Simulation summary

| Crystal | Case | Functional | Remark | E_ads − E_ads(clean surface), positive if weaker [eV] |
|---|---|---|---|---|
| CH3O adsorbed on Rh(111) precovered with 1.9 (EtCp) per nm² | 1.57 nm² cell | RPBE//rev-vdW-DF2 | the same calculation in rev-vdW-DF2 missed its lab check on clean surfaces; the clean surface's cell may differ in width | 0.36 |
| O atom on Ru(10-15) precovered with 2.4 N,N′-dimethylacetamidinate (Me-amd) groups per nm² | 1.69 nm² cell, Me-amd: N,N'-dimethylacetamidinate | optB88-vdW//rev-vdW-DF2 | the same calculation in rev-vdW-DF2 missed its lab check on clean surfaces; the clean surface's cell may differ in width | 0.26 |
| Mo((CH3)3CN)2Cl2 adsorbed on Mo(110) precovered with 2.3 (CH3)3CN per nm² | periodic surface cell of 1.75 square nanometres | rev-vdW-DF2 | this method missed its lab check on clean surfaces; it may split as it lands; an adsorbed state may be short-lived | 2.09 |
| IrCp(CO)2 adsorbed on Ir(111) precovered with 5.6 NH per nm² | periodic surface cell of 1.61 square nanometres | r²SCAN+rVV10//rev-vdW-DF2 | the same calculation in rev-vdW-DF2 missed its lab check on clean surfaces; the layer rearranges into a lower form than its reference; an adsorbate's ring lies on the surface, and has nearly left its metal; the layer has a lower arrangement that the search missed; the search may have missed a lower arrangement of the layer; it binds differently on the clean surface | 1.15 |